Q: What does HSE06 give for K2MgGeS4(100) (#5) (7.1 Å film)?
A: The mean NN distance is 2.475 angstrom, the slab thickness between the outermost nuclei is 5.588 angstrom and the min. internuclear distance is 2.202 angstrom.